| crystal | symmetry | system | functional | remark | result |
|---|---|---|---|---|---|
| ScCu₅ | F4̄3m | - | DFT (PBEsol) | - | lowest zone-center optical phonon frequency (negative if imaginary) 92.20 cm^-1 |
| AgGa₂Al₅ | Fmmm | - | DFT (PBEsol) | - | volume per atom 16.5 Å^3/atom |
| PoGa₂Te₄ | I4/m | - | DFT-LDA | without LO-TO splitting | top zone-centre optical mode 232 cm^-1 |
| Ti₃IrAgIn₃ | P6̄ | - | DFT-LDA | - | heat of formation -0.37 eV atom⁻¹ |
| NaAlPH | P63mc | - | AK13 | - | average high-frequency dielectric constant 4.299; directionally averaged long-wavelength refractive index 2.073; ne − no -0.427 |
| NiPt₂B₃ | C2/m | - | HISS | - | calculated band gap Eg 0.00 eV |
| HgCdSSe | P63mc | on the lattice of HgZnSSe | PET-OMat-S (machine-learned potential) | - | lowest zone-center optical phonon frequency (negative if imaginary) 12.26 cm^-1 |
| Mg2Zn3S2Se3 | R3m | - | PBE0 | - | calculated band gap Eg 3.41 eV |
| Be₄SO₃ | Amm2 | +2% biaxial strain parallel to (001) | DFT (r2SCAN) | - | lowest zone-center optical phonon frequency (negative if imaginary) 145.5 cm^-1; average high-frequency dielectric constant 3.619; directionally averaged long-wavelength refractive index 1.902 |
| Hf₂CS MAX phase | - | - | WC | - | D(E) averaged from about 0.2 eV below to about 0.2 eV above EF 0.183 states/eV per atom |
| AlB₃N₄ | P4̄m2 | +3% [110] uniaxial strain, lateral dimensions fixed | DFT (r2SCAN) | - | strain energy Es 10.74 meV per atom; σ (uniaxial, tension positive) 17.13 GPa |
| ScIrCoAl | I-4m2 | - | DFT (r2SCAN) | - | lattice parameter along the a axis 4.304 Å; c 6.082 Å; theoretical density 9.522 g/cm³; average distance from each atom to its closest neighbor 2.635 Å; average distance from Al to its 8 nearest neighbors 2.635 Å |
| chalcopyrite AgAlS₂ | - | - | DFT (PBEsol) | - | lowest zone-center optical phonon frequency (negative if imaginary) 34.83 cm^-1; κl,avg (300 K) 1.255 W/m-K; κ_lat ⊥ c at room temperature 1.305 W/m-K; c-axis phonon thermal conductivity κph at room temperature 1.155 W/m-K; orientation-averaged phonon thermal conductivity at room temperature for isotopically pure material 1.260 W/m-K |
| NaSrSb | F4̄3m | - | optB88-vdW | - | CBM effective mass 0.18 m₀ |
| K₂LiScI₂Br₄ | I4/m | +1.5% biaxial strain parallel to (110) | DFT (PBEsol) | - | static dielectric constant ε0 14.0 |
| defect stannite ZnGa₂Se₄ | - | - | DFT (PBEsol) | doubtful | static dielectric constant ε0 11.3 |